| crystal | symmetry | theory | atomic volume [A^3/atom] |
|---|---|---|---|
| Hf2CdN | Cmcm | r2SCAN+rVV10 | 16.2 |